First-principles data

Formula & Symmetry & Theory & Remark & Mean electronic dielectric constant ε∞ & n∞ (orientational average) \\
\hline
MgCdZnSe3 & Imm2 & DFT-PBEsol & doubtful & 6.499 & 2.549 \\